wurtzite GaN, Li_{i}–Li_{Ga}, in the q = -1 charge state by DFT-r2SCAN (remark: such values missed their lab check, which had only other elements) -> initial-state Ga 2p binding-energy shift from the perfect crystal (mean over 2 atoms 2.8 Å from the defect's centre) -0.28 eV, initial-state Ga 2p binding-energy shift from the perfect crystal (mean over 2 atoms 2.9 Å from the defect's centre) -0.41 eV, initial-state Ga 2p binding-energy shift from the perfect crystal (one atom 3.3 Å from the defect's centre) -0.52 eV, initial-state Ga 2p binding-energy shift from the perfect crystal (mean over 2 atoms 3.7 Å from the defect's centre) -0.65 eV, initial-state Ga 2p binding-energy shift from the perfect crystal (one atom 3.8 Å from the defect's centre) -0.64 eV, initial-state Ga 2p binding-energy shift from the perfect crystal (one atom 3.9 Å from the defect's centre) -0.21 eV
rutile GeO2, point defect Ga_{Ge}, charge 0, spin 1/2, about Cs symmetry, nucleus: Ge with 6 O at 1.83 to 1.97 Å, 1.97 Å from the atom with the most spin by DFT-HSE06 (remark: the isotropic part lacks core polarization) -> principal ⁷³Ge hyperfine value (smallest in size) 6.51 MHz, principal ⁷³Ge hyperfine value (middle in size) 6.91 MHz, principal ⁷³Ge hyperfine value (largest in size) 7.48 MHz
amorphous indium gallium zinc oxide with an atomic ratio of In:Ga:Zn = 1:4:1, O atom (bonded to 1 In and 2 Ga; 3.14 Å from the defect) at an O vacancy (charge 0; the missing O was bonded to 2 Ga and 1 Zn; nearest metals Zn at 1.3 Å, Ga at 1.5 Å, Ga at 2.9 Å, Ga at 3.2 Å and Ga at 3.3 Å) by DFT-r2SCAN (remark: not checked against measurements; a learned potential made the glass; with the core hole its sign may differ) -> initial-state O 1s binding-energy shift (relative to its element's mean in the defect-free film) -0.43 eV, initial-state O 1s binding-energy shift (relative to the same atom without the defect) -0.15 eV
metathesis reaction ScH2Br + SiH4 → ScH3 + SiH3Br in the gas phase by r²SCAN-D4//ωB97X-D3(BJ) (remark: not checked against measurements) -> reaction enthalpy at 298 K 154.2 kJ/mol
α-cristobalite SiO2(101) surface with 4.9 single silanol groups per nm², loss peak (mostly the B-O stretch of O bonded to B and Si) in the infrared difference spectrum (after less before, reacting groups only, field normal to the surface, 20 cm-1 line width) of the step B-O-H* + Hf(NMe2)4 → B-O-Hf(NMe2)3* + HNMe2 (earlier: BCl3 binds at O-H and loses Cl as HCl, then H2O replaces the grafted group's Cl with OH, releasing HCl (twice)), cell covering 1.6 square nanometres by r²SCAN+rVV10 (remark: such values missed their lab check in r2SCAN+rVV10; the product may have lower forms) -> harmonic wavenumber 1428 cm-1
HfO2 (#29), Sc_{Hf}–Al_{Hf}, charge -1, spin 1/2, about C1 symmetry, nucleus: Sc with 7 O at 2.04 to 2.57 Å, part of the defect, 2.57 Å from the atom with the most spin by PBEsol on HSE06 geometries (remark: transition-metal guests' couplings missed their lab check; this charge is never the stable one; the electron may be partly the host's own) -> isotropic ⁴⁵Sc hyperfine coupling a -4.65 MHz, axial ⁴⁵Sc hyperfine coupling b (A∥ = a + 2b) 1.11 MHz
graphene (free-standing) with a divacancy whose 4 rim atoms are N instead of C, plus one Ne atom by RPBE-D3(0) on r²SCAN+rVV10 geometries (remark: r2SCAN+rVV10 missed its lab check on the few such cases measured) -> adsorption energy (in its physisorption well, negative if bound) -0.047 eV
amorphous In-Zn mixed oxide with a molar In-to-Zn ratio of 2:1, O atom (neighbours Zn at 1.93 Å (which has 4 O), Zn at 1.96 Å (5 O), In at 2.01 Å (5 O), Zn at 2.07 Å (5 O)), quenched sample no. 2, free of defects, convolved with a 1 eV broadening function, energies calibrated on the observed peak of ZnO by r²SCAN with a full core hole (remark: such values missed their lab check; a learned potential made the glass) -> onset of the O K-edge absorption (where the cross-section reaches 0.25 Mb) 531.65 eV, centroid of the O K-edge absorption (over 528 to 548 eV) 538.97 eV, peak energy of the O K-edge absorption (1st of 3 peaks) 535.1 eV, peak energy of the O K-edge absorption (2nd of 3 peaks) 537.6 eV, peak energy of the O K-edge absorption (3rd of 3 peaks) 546.0 eV
uncovered (110) face of tungsten, C atom (bonded to 3 H and C) of intact adsorbed BuNH2, adsorbed at a surface density of 0.88 × 10¹⁴ per cm² by r²SCAN+rVV10 -> shortest bond length C-H 1.09 Å, longest bond length C-H 1.10 Å, bond length C-C 1.52 Å, height above the adsorbate-free surface's top heavy atom 4.0 Å
amorphous In-Zn mixed oxide with a molar In-to-Zn ratio of 1:3, O atom (bonded to 1 In and 3 Zn; 2.92 Å from the defect) at two interstitial H from a split H2 (charge 0; as one H on metal and a hydroxyl; the metals nearest to either H are Zn at 1.6 Å, Zn at 2.3 Å, Zn at 2.4 Å, Zn at 2.4 Å and Zn at 2.6 Å) by DFT-r2SCAN (remark: such values missed their lab check; a learned potential made the glass) -> quadrupole coupling C_Q of ¹⁷O 1.67 MHz, field-gradient asymmetry η 0.53
heavily doped ZnTe (F-43m) with 1.56% substitution of Te by I ([I] = 2.8×10²⁰ cm⁻³), periodically arranged neutral impurities, cell dimensions from r2SCAN+rVV10 for the undoped crystal, no spin-orbit interaction by TASK on r²SCAN geometries (remark: not checked against measurements) -> dopant scattering potential for electrons (rms matrix element times cell volume, between states 0.90 Å⁻¹ apart and 0.42 eV from the band edge) 100 eV Å³
gaseous OsMe3, name: trimethylosmium by G0W0@ωB97X-D3(BJ)//ωB97X-D3(BJ) (remark: not checked against measurements) -> binding energy of occupied level 7 (counted from the highest, with levels of like energy grouped) 13.8 eV, binding energy of occupied level 8 (counted from the highest, with levels of like energy grouped) 14.1 eV, binding energy of occupied level 9 (counted from the highest, with levels of like energy grouped) 21.7 eV
N vacancy near the interface of SiO2 deposited on the polar faces of GaN, 3.2 Å into GaN from interface 2, N-face GaN (000-1) / SiO2, 4-fold Ga coordination by DFT-r2SCAN (remark: one site in one model; not converged with the cell's size; the same calculation in HSE06 missed its lab check) -> effective correlation energy U (charge +2) -0.10 eV, effective correlation energy U (charge +1) 2.11 eV
clean Pd(111) single-crystal surface, ordered monolayer of the carboxylic acid C5H10O2 (R-COOH → RCOO* + ½ H2, R = butyl), molecules packed at 3.81 per nm², 1 to a cell by BEEF-vdW on rev-vdW-DF2 geometries (remark: this kind of calculation missed its lab check; r2SCAN+rVV10's magnetism here may be an artefact; such changes were mostly too negative) -> change in work function on coating -0.76 eV
ClF3 adsorbed on the clean Ni(111) surface, coverage 1.20 per nm², reacted: split into Cl (on Ni) and 3 × F (on Ni), 3 Cl-F bonds opened by r²SCAN+rVV10 (remark: this method missed its lab check) -> reactive adsorption energy from the gas (negative if exothermic) -10.65 eV
Pt(CH3)3Cp adsorbed on Si-terminated PtSi(011) (axes b < a < c) precovered with 15.8 Si per nm², 1.58 nm² of surface per periodic cell by r²SCAN+rVV10//rev-vdW-DF2 (remark: the same calculation in rev-vdW-DF2 missed its lab check on clean surfaces; the search may have missed a lower arrangement of the layer; it binds differently on the clean surface) -> change in adsorption energy from the clean surface (positive if weaker) 0.38 eV